First-principles data

transition-state theory on rev-vdW-DF2//r²SCAN+rVV10 gives hydridodimethylaluminium adsorbed on bare Cu(111) slab (lateral cell area 0.88 nm², under 10 Pa of gas) (remark: this method missed its lab check on desorption) a log10(θ) at adsorption-desorption equilibrium for the intact molecule, 250 °C, reactions ignored of -0.2.
r²SCAN predicts that F on O's site in amorphous In-Ga-Zn oxide (In:Ga:Zn = 1:1:2) (remark: a learned potential made the glass; not checked against measurements; some of its traps are shallow in r2SCAN, and may ionise in a larger cell) has a SD of the (+1/-1) CTL over sites of 0.27 eV.